Task: estimate the LDA (SIESTA, on a learned potential's structure, single-ζ) result for a Σ5 (100) twist boundary in molybdenum with the tight-site atom removed.
Answer: GB resistance-area product (RA) 1.165 fΩ m²

Task: estimate the LDA (CP2K, on a learned potential's structure) result for the Ru (21-30) grain boundary (structure 2).
Answer: GB resistance-area product (RA) 1.030 fΩ m²

Q: What does LDA (SIESTA, unrelaxed, basis: double-ζ polarised, transmission mesh ang: 130) give for the Mo Σ5(310) grain boundary with O at interstitial site 1?
A: The GB resistance-area product (RA) is 0.9368 fΩ m².

Task: estimate the LDA (SIESTA, unrelaxed, minimal basis) result for a Σ27(552) grain boundary in Mo with S at interstitial site 1.
Answer: GB resistance-area product (RA) 0.5513 fΩ m²